First-principles data

Crystal	Symmetry	Theory	Result
Ni₂Rh₂Pd	Immm, #71	LDA	magnetic moment 0.06 μB per atom
Bi₂Si₃O₉	P6₃/m, #176	r2SCAN+D3(BJ)-ATM	formation energy -2.47 eV per atom